| crystal | system | method | remark | result |
|---|---|---|---|---|
| amorphous Si32As24Se44 | - | r2SCAN+rVV10 | a learned potential made the glass; this method failed its lab check; its conductivities tend to be low | Allen-Feldman thermal conductivity at 300 K 0.164 W/(m K); thermal diffusivity at 300 K 0.129 mm²/s |
| amorphous cobalt-iron-boron (55 at.% Co, 35 at.% Fe and 10 at.% B) | - | DFT-r2SCAN | a learned potential made the glass; this method failed its lab check | vibrational thermal conductivity at 300 K 0.97 W/(m K) |
| amorphous Zr63Bi26Nb6Ta5 oxide | - | r2SCAN+rVV10 | a learned potential made the glass | density 6.523 g/cm³; Young's modulus 109.706 GPa; mean coordination of the cations 6.194; mean bond length 2.166 Å; formation energy -3.043 eV/atom |
| amorphous Si19.9Zr8.5Al7.1O58N6.4 | - | r2SCAN+rVV10 | a learned potential made the glass | density 3.22 g/cm³ |
| amorphous Hf21.7Si15.1O42.3N20.9 | - | r2SCAN+rVV10 | a learned potential made the glass; this method failed its lab check; its conductivities tend to be low | Allen-Feldman thermal conductivity (600 K) 0.798 W/(m K) |
| amorphous In34.4Si2.3Sn2.3O60.9 | - | r2SCAN+rVV10 | a learned potential made the glass; this method failed its lab check; its conductivities tend to be low | Allen-Feldman thermal conductivity at 300 K 0.760 W/(m K); thermal diffusivity at 300 K 0.312 mm²/s |
| amorphous SiN1.333 | Ca substituting for Si (Ca_Si), site-mean value, Fermi energy at the valence band edge, chemical potentials set by face-centered cubic calcium and by elemental silicon | DFT-r2SCAN | the same calculation in HSE06 failed its lab check in oxides; a learned potential made the glass | formation energy (charge 0) 1.97 eV; formation energy (charge -1) 2.70 eV; formation energy (charge -2) 3.47 eV |
| amorphous SiC0.282 (2.515 g/cm3) | - | r2SCAN+rVV10 | a learned potential made the glass; this method failed its lab check; its conductivities tend to be low | Allen-Feldman thermal conductivity at 300 K 0.765 W/(m K); thermal diffusivity at 300 K 0.414 mm²/s |